HSE06 + spin-orbit coupling run on InxGa1−xAs (x = 0.9375)/In0.75Al0.25As0.875Sb0.125, pseudomorphic on In0.875Al0.125As(001) finished: band offset CBM(In0.75Al0.25As0.875Sb0.125) − CBM(In0.9375Ga0.0625As) = 0.312 eV, band offset VBM(In0.9375Ga0.0625As) − VBM(In0.75Al0.25As0.875Sb0.125) = -0.0109 eV, theoretical band gap of In0.9375Ga0.0625As = 0.322 eV, theoretical band gap of In0.75Al0.25As0.875Sb0.125 = 0.623 eV
HSE06 + spin-orbit coupling run on In0.5Ga0.5As/InAs0.25P0.75 on InP(001) finished: band offset CBM(InAs0.25P0.75) − CBM(In0.5Ga0.5As) = 0.177 eV, band offset VBM(In0.5Ga0.5As) − VBM(InAs0.25P0.75) = 0.265 eV, theoretical band gap of In0.5Ga0.5As = 0.652 eV, theoretical band gap of InAs0.25P0.75 = 1.09 eV
HSE06 + spin-orbit coupling run on CdTe/ZnxMg1−xTe (x = 0.3125), pseudomorphic on CdTe(001) finished: band offset CBM(Zn0.3125Mg0.6875Te) − CBM(CdTe) = 0.737 eV, band offset VBM(CdTe) − VBM(Zn0.3125Mg0.6875Te) = 0.383 eV, theoretical band gap of CdTe = 1.27 eV, theoretical band gap of Zn0.3125Mg0.6875Te = 2.39 eV
HSE06 + spin-orbit coupling run on CdSe/ZnTe, pseudomorphic on Zn0.125Cd0.875Se(001) finished: band offset CBM(ZnTe) − CBM(CdSe) = 1.41 eV, band offset VBM(CdSe) − VBM(ZnTe) = -0.785 eV, theoretical band gap of CdSe = 1.37 eV, theoretical band gap of ZnTe = 1.99 eV; vs measured: the interface of ZnTe with CdSe: valence band offset 0.7 eV (ZnTe's edge is the higher, derived from conduction offset and gaps); the interface of ZnTe with CdSe (zincblende): conduction band offset 1.22 eV (in size, film, type II alignment, x-ray photoelectron spectroscopy)
a dielectric-dependent hybrid + spin-orbit coupling run on β-(InxGa1−x)2O3 (x = 0.125)/β-Al1.25In0.25Ga0.5O3, pseudomorphic on β-Al0.25In0.25Ga1.5O3(010) finished: band offset CBM(β-Al1.25In0.25Ga0.5O3) − CBM(β-In0.25Ga1.75O3) = 0.939 eV, theoretical band gap of β-In0.25Ga1.75O3 = 4.79 eV, theoretical band gap of β-Al1.25In0.25Ga0.5O3 = 5.82 eV
HSE06 + spin-orbit coupling run on In0.4375Ga0.5625As0.5625P0.4375/InxAl1−xP (x = 0.5), pseudomorphic on GaAs(001) finished: band offset CBM(In0.5Al0.5P) − CBM(In0.4375Ga0.5625As0.5625P0.4375) = 0.249 eV, band offset VBM(In0.4375Ga0.5625As0.5625P0.4375) − VBM(In0.5Al0.5P) = 0.669 eV, theoretical band gap of In0.4375Ga0.5625As0.5625P0.4375 = 1.28 eV, theoretical band gap of In0.5Al0.5P = 2.20 eV
a dielectric-dependent hybrid + spin-orbit coupling run on PbGeO3/NaSbO3, pseudomorphic on CaTiO3(001) (remark: this method failed a lab check: barrier for electrons) finished: band offset CBM(NaSbO3) − CBM(PbGeO3) = 1.22 eV
HSE06 + spin-orbit coupling run on InxGa1−xAs (x = 0.8125)/InxGa1−xAs (x = 0.6875), pseudomorphic on InP(001) finished: band offset CBM(In0.6875Ga0.3125As) − CBM(In0.8125Ga0.1875As) = 0.0203 eV, band offset VBM(In0.8125Ga0.1875As) − VBM(In0.6875Ga0.3125As) = 0.0357 eV, theoretical band gap of In0.8125Ga0.1875As = 0.421 eV, theoretical band gap of In0.6875Ga0.3125As = 0.477 eV
HSE06 + spin-orbit coupling run on In0.125Ga0.875As0.625Sb0.375/Al0.5Ga0.5As0.3125Sb0.6875, pseudomorphic on InP(001) finished: band offset CBM(Al0.5Ga0.5As0.3125Sb0.6875) − CBM(In0.125Ga0.875As0.625Sb0.375) = 0.678 eV, band offset VBM(In0.125Ga0.875As0.625Sb0.375) − VBM(Al0.5Ga0.5As0.3125Sb0.6875) = -0.0151 eV, theoretical band gap of In0.125Ga0.875As0.625Sb0.375 = 0.596 eV, theoretical band gap of Al0.5Ga0.5As0.3125Sb0.6875 = 1.26 eV
HSE06 + spin-orbit coupling run on AlxGa1−xN (x = 0.25)/AlxGa1−xN (x = 0.125), pseudomorphic on GaN(0001) finished: band offset CBM(Al0.125Ga0.875N) − CBM(Al0.25Ga0.75N) = -0.140 eV, theoretical band gap of Al0.25Ga0.75N = 3.68 eV, theoretical band gap of Al0.125Ga0.875N = 3.47 eV
HSE06 + spin-orbit coupling run on InxGa1−xAs (x = 0.75)/In0.3125Al0.6875As0.9375P0.0625, pseudomorphic on In0.25Al0.75As(001) finished: band offset CBM(In0.3125Al0.6875As0.9375P0.0625) − CBM(In0.75Ga0.25As) = 0.959 eV, band offset VBM(In0.75Ga0.25As) − VBM(In0.3125Al0.6875As0.9375P0.0625) = 0.499 eV, theoretical band gap of In0.75Ga0.25As = 0.468 eV, theoretical band gap of In0.3125Al0.6875As0.9375P0.0625 = 1.93 eV
HSE06 + spin-orbit coupling run on InAs1−xPx (x = 0.5)/In0.3125Al0.6875As0.9375P0.0625, pseudomorphic on InP(001) finished: band offset CBM(In0.3125Al0.6875As0.9375P0.0625) − CBM(InAs0.5P0.5) = 0.738 eV, band offset VBM(InAs0.5P0.5) − VBM(In0.3125Al0.6875As0.9375P0.0625) = 0.159 eV, theoretical band gap of InAs0.5P0.5 = 0.834 eV, theoretical band gap of In0.3125Al0.6875As0.9375P0.0625 = 1.73 eV
a dielectric-dependent hybrid + spin-orbit coupling run on BiAlO3/NaSbO3, pseudomorphic on LaAl0.5Ga0.5O3(001) (remark: this method failed a lab check: barrier for electrons) finished: band offset CBM(NaSbO3) − CBM(BiAlO3) = -0.550 eV
HSE06 + spin-orbit coupling run on ZnxCd1−xSe (x = 0.125)/CdxMg1−xSe (x = 0.3125), pseudomorphic on Zn0.25Cd0.75Se(001) finished: band offset CBM(Cd0.3125Mg0.6875Se) − CBM(Zn0.125Cd0.875Se) = 0.750 eV, band offset VBM(Zn0.125Cd0.875Se) − VBM(Cd0.3125Mg0.6875Se) = 0.514 eV, theoretical band gap of Zn0.125Cd0.875Se = 1.44 eV, theoretical band gap of Cd0.3125Mg0.6875Se = 2.70 eV
HSE06 + spin-orbit coupling run on Si1−xSnx (x = 0.0625)/Si, pseudomorphic on Si0.9375Sn0.0625(001) finished: band offset CBM(Si) − CBM(Si0.9375Sn0.0625) = -0.139 eV, band offset VBM(Si0.9375Sn0.0625) − VBM(Si) = 0.0982 eV, theoretical band gap of Si0.9375Sn0.0625 = 0.959 eV, theoretical band gap of Si = 0.918 eV
HSE06 + spin-orbit coupling run on HgxZn1−xTe (x = 0.4375)/Hg0.375Cd0.625S0.25Te0.75, pseudomorphic on CdTe(110) finished: band offset CBM(Hg0.375Cd0.625S0.25Te0.75) − CBM(Hg0.4375Zn0.5625Te) = -0.255 eV, band offset VBM(Hg0.4375Zn0.5625Te) − VBM(Hg0.375Cd0.625S0.25Te0.75) = 0.148 eV, theoretical band gap of Hg0.4375Zn0.5625Te = 0.485 eV, theoretical band gap of Hg0.375Cd0.625S0.25Te0.75 = 0.378 eV
HSE06 + spin-orbit coupling run on Ge/Si0.75Ge0.25 on Si0.625Ge0.375(001) finished: band offset CBM(Si0.75Ge0.25) − CBM(Ge) = -0.429 eV, band offset VBM(Ge) − VBM(Si0.75Ge0.25) = 0.727 eV, theoretical band gap of Ge = 0.649 eV, theoretical band gap of Si0.75Ge0.25 = 0.946 eV
HSE06 + spin-orbit coupling run on In0.125Ga0.875As0.1875Sb0.8125/GaSb, pseudomorphic on GaSb(001) finished: band offset CBM(GaSb) − CBM(In0.125Ga0.875As0.1875Sb0.8125) = 0.283 eV, band offset VBM(In0.125Ga0.875As0.1875Sb0.8125) − VBM(GaSb) = -0.0481 eV, theoretical band gap of In0.125Ga0.875As0.1875Sb0.8125 = 0.355 eV, theoretical band gap of GaSb = 0.589 eV
a dielectric-dependent hybrid + spin-orbit coupling run on β-Ga2O3/β-(AlxGa1−x)2O3 (x = 0.625), pseudomorphic on β-Ga2O3(010) finished: band offset CBM(β-Al1.25Ga0.75O3) − CBM(β-Ga2O3) = 1.27 eV, theoretical band gap of β-Ga2O3 = 5.04 eV, theoretical band gap of β-Al1.25Ga0.75O3 = 6.37 eV
HSE06 + spin-orbit coupling run on In0.4375Ga0.5625As0.1875P0.8125/In0.125Al0.875As0.125P0.875 on GaAs(001) finished: band offset CBM(In0.125Al0.875As0.125P0.875) − CBM(In0.4375Ga0.5625As0.1875P0.8125) = -0.234 eV, band offset VBM(In0.4375Ga0.5625As0.1875P0.8125) − VBM(In0.125Al0.875As0.125P0.875) = 0.427 eV, theoretical band gap of In0.4375Ga0.5625As0.1875P0.8125 = 1.74 eV, theoretical band gap of In0.125Al0.875As0.125P0.875 = 1.93 eV
a dielectric-dependent hybrid + spin-orbit coupling run on AgTaO3/CaSnO3, pseudomorphic on SrZr0.25Ti0.75O3(001) (remark: this method failed a lab check: barrier for electrons) finished: band offset CBM(CaSnO3) − CBM(AgTaO3) = 0.363 eV
HSE06 + spin-orbit coupling run on GaAs1−xSbx (x = 0.75)/InxAl1−xAs (x = 0.75), pseudomorphic on GaAs0.25Sb0.75(001) finished: band offset CBM(In0.75Al0.25As) − CBM(GaAs0.25Sb0.75) = -0.360 eV, band offset VBM(GaAs0.25Sb0.75) − VBM(In0.75Al0.25As) = 0.619 eV, theoretical band gap of GaAs0.25Sb0.75 = 0.570 eV, theoretical band gap of In0.75Al0.25As = 0.829 eV
HSE06 + spin-orbit coupling run on In0.5625Ga0.4375As/Al0.625Ga0.375As0.5625Sb0.4375 on In0.375Al0.625As(001) finished: band offset CBM(Al0.625Ga0.375As0.5625Sb0.4375) − CBM(In0.5625Ga0.4375As) = 0.967 eV, band offset VBM(In0.5625Ga0.4375As) − VBM(Al0.625Ga0.375As0.5625Sb0.4375) = -0.0697 eV, theoretical band gap of In0.5625Ga0.4375As = 0.625 eV, theoretical band gap of Al0.625Ga0.375As0.5625Sb0.4375 = 1.52 eV
HSE06 + spin-orbit coupling run on InxGa1−xAs (x = 0.5625)/InxAl1−xP (x = 0.5625), pseudomorphic on InP(001) finished: band offset CBM(In0.5625Al0.4375P) − CBM(In0.5625Ga0.4375As) = 0.707 eV, band offset VBM(In0.5625Ga0.4375As) − VBM(In0.5625Al0.4375P) = 0.531 eV, theoretical band gap of In0.5625Ga0.4375As = 0.601 eV, theoretical band gap of In0.5625Al0.4375P = 1.84 eV